[DFT (r2SCAN)] RuU2C2 [I4/mmm]: near-Fermi-level density of states (DOS, window half-width ≈ 0.2 eV) = 0.713 states/eV per atom, spin polarisation near the Fermi level = 66.35 %, max. atomic spin moment ms = 0.884 μB